Simulation summary

DFT-HSE06 gives a neutral interstitial hydrogen atom (H_i) in cubic barium fluoride in Fm-3m, no. 225 (supercell of 24 atoms) a largest shift of a host atom of 0.012 Å.
DFT-HSE06 gives a neutral oxygen vacancy (VO) (site 3 of 4) in MgAl4O7 in C2/c, no. 15 (supercell of 48 atoms) a largest shift of a host atom of 0.134 Å.
DFT-PBEsol predicts that a neutral antimony vacancy (VSb) (8-fold site) in La4Sb3O4 in C2, no. 5 (supercell of 33 atoms) has a largest shift of a host atom of 0.656 Å.
r2SCAN+D3(BJ) gives neutral interstitial sulfur (S_i) in GaAlSeS in P3m1, no. 156 (supercell of 36 atoms) a largest shift of a host atom of 0.712 Å.